DFT results

Calculations on LiAlTe2 (I-42d) with HSE06 hybrid DFT yield a calculated band gap of 3.12 eV.
Calculations on Rb3K(BF4)4 (Pm) with HSE06 hybrid DFT yield a calculated band gap of 10.38 eV.
Calculations on CoSb2-type rhodium diphosphide with HSE06 hybrid DFT yield a calculated band gap of 0.87 eV. In experiments on it, the optical gap is 1.0 eV (powder, 298 K, approximate, diffuse reflectance).
Calculations on Ti2AlN (P63/mmc) with HSE06 hybrid DFT yield a calculated band gap of 0.00 eV. In the lab, Ti2AlN (P63/mmc) shows a band gap of 0 eV (MAX phase, a metal, no gap).